Q: What does r²SCAN molecular dynamics give for the recoil ejection of H2O from the surface of fluorinated monoclinic HfO2(001), with 7.6 bridging F per nm², then modified (added HF: 5.7 per nm²) (center-of-mass impulse on H2O along the outward normal, with its O atom 0.31 Å below the highest atom and 1 O-Hf bond to the substrate, cell area 1.06 nm², T = 0 K) (remark: not checked against measurements; may be off, as the trajectory didn't conserve energy well; the threshold for a recoil of one of its atoms alone could be quite different)?
A: The threshold energy for recoil ejection is 1.50 eV and the threshold recoil energy normalized to the frozen-atom removal energy is 0.85.